Simulation summary

YVO4 (yttrium orthovanadate) in I4_1/amd / r²SCANh, of the electrons alone, at long wavelengths / linear birefringence: 0.179 / refr. index: 1.951 [experimental value: size of the birefringence = 0.2225 (single crystal, at 633 nm, 298 K), refractive index = 1.98 (zircon type, at 589 nm, synthetic)]